Within harmonic transition-state theory on r²SCAN+rVV10//rev-vdW-DF2, the conversion of surface-bound RhCl(PF₃)₂ and BH₂ into surface-bound Rh(PF₃)₂ and BH₂Cl on Rh(211) (remark: the same calculation in rev-vdW-DF2 missed its lab check on barriers; the barrier may be far too high, as the path may not begin at the reactant's lowest pose; the path may not begin at the reactant's pose; no saddle, as the path falls straight to the products; the slab's lower magnetic state isn't used) is found to have a log10 of the backward rate constant in site⁻¹ s⁻¹ at 300 °C and unit coverages of 6.9. Within harmonic transition-state theory on rev-vdW-DF2, MoOF₄* → MoOF₃* + F* on Mo(110) precovered with 10.7 O/nm² (slab area 1.12 × 10⁻¹⁴ cm² per cell) (remark: this method missed its lab check on clean surfaces' barriers; the layer rearranges into a higher form than its reference, and a lower one may exist; the layer has a lower arrangement that the search missed) is found to have a log10 of the backward rate constant in site⁻¹ s⁻¹ at 300 °C and unit coverages of 2.8.